Computed values

formula & symmetry & theory & remark & ΔH$_{f}$ [eV per atom] \\
\hline
ZnGa$_{3}$Al$_{4}$ & Imm2, #44 & vdW-DF2 & doubtful: it includes the strain energy of another functional's geometry & 0.17 \\
SrPdZn$_{2}$In & Imm2, #44 & r2SCAN meta-GGA & - & -0.45 \\
TaCu & Cmcm, #63 & BEEF-vdW & - & 0.14 \\
TaNbGe & Fmmm, #69 & r2SCAN+SOC & - & -0.39 \\
VGeP & I4mm & SCAN & - & -0.35 \\
YZrB$_{4}$ & Immm, #71 & mBEEF & - & -0.77 \\
V$_{4}$Fe$_{3}$Co$_{3}$Al$_{2}$ & I4/mmm, #139 & MACE-MPA-0 (machine-learned potential) & - & -0.26 \\
K2PbSnCl6 & R3 & r2SCAN meta-GGA & - & -1.66 \\
Cu$_{2}$InAlSe$_{3}$S & P1, #1 & DFT (PBEsol) & - & -0.54 \\
Sn$_{2}$TiS$_{3}$Se$_{3}$ & P3m1, #156 & DFT-LDA & doubtful: it includes the strain energy of another functional's geometry & -0.64 \\
Pd$_{2}$Ag$_{2}$Al & I4/mmm, #139 & LDA+SOC & doubtful: it includes the strain energy of another functional's geometry & -0.47 \\
Mg$_{2}$AuRh & Fm-3m, #225 & DFT-LDA & - & -0.55 \\